Computed values

Crystal & Symmetry & System & Theory & Result \\
\hline
Sn$_{5}$S$_{2}$SeTe$_{2}$ & R$\bar{3}$m & at 6 GPa & r²SCAN & lattice constant a 4.178 Å; lattice constant c 50.45 Å; density 6.479 g/cm³; mean distance to the nearest neighbour 2.908 Å; shortest distance from Te to its first shell of neighbours 3.056 Å; longest distance from Te to its first shell of neighbours 3.057 Å \\
PdNi5Te6Se2 & R3m & at 0.5 GPa & r²SCAN & volume 21.0 Å³/atom \\
TeSe$_{3}$O$_{8}$ & C2 & - & GGA-PBEsol & formation energy -0.85 eV/atom \\
LiSb$_{3}$O$_{4}$Br$_{2}$ & Amm2 & - & SevenNet-l3i5+D3(BJ) (machine-learned potential) & volume 17.2 Å³/atom \\
ScCrO$_{4}$ & I4$_{1}$/amd & started as I41/amd & MACE-MPA-0 (machine-learned potential) & volume 12.1 Å³/atom \\
BaAg$_{2}$SnSi & I4mm & - & GGA-PBEsol & volume 23.4 Å³/atom \\
Ga7N3Sb2As2 & P1 & - & GGA-PBEsol & calculated band gap 0.00 eV \\
YAlCO & P6$_{3}$mc & - & r²SCAN & lattice constant a 3.438 Å; lattice constant c 10.45 Å; density 4.468 g/cm³; mean distance to the nearest neighbour 1.998 Å \\